CoCuSi4 (R-3m), (11-20) surface, 7.7 Å film | DFT (PBE) (remark: doubtful) | DOS near E$_{F}$ (about ±0.2 eV) 0.322 states/eV per atom
TiNbGeSi$_{3}$(100) (C2, No. 5), 8.4-Å-thick slab | DFT (PBEsol) | DOS near E$_{F}$ (about ±0.2 eV) 0.568 states/eV per atom
Re2RuPtSi2 (Pmn21), (100) surface, 7.9 Å film | RPBE | DOS near E$_{F}$ (about ±0.2 eV) 0.701 states/eV per atom
CoNiGeSi(100) (P2$_{1}$, No. 4), 4.6-Å-thick slab | DFT (PBE) | DOS near E$_{F}$ (about ±0.2 eV) 0.689 states/eV per atom
bcc In | DFT (LDA) | DOS near E$_{F}$ (about ±0.2 eV) 0.474 states/eV per atom | average Fermi velocity 14.55 10⁵ m/s
AuBe intermetallic (P2$_{1}$3, No. 198), (001) facet, 4.7-Å-thick slab | DFT (PBE) | DOS near E$_{F}$ (about ±0.2 eV) 0.287 states/eV per atom
TiNbRu$_{2}$ intermetallic (Fm$\bar{3}$m, No. 225), (110) facet, 4.4-Å-thick slab | DFT (PBE) (remark: doubtful) | DOS near E$_{F}$ (about ±0.2 eV) 0.870 states/eV per atom
PtAu intermetallic, (110) film, ~12 Å thick ({100} of the parent cubic lattice), outermost Au replaced by Hg | DFT (PBE) (remark: doubtful) | DOS near E$_{F}$ (about ±0.2 eV) 0.838 states/eV per atom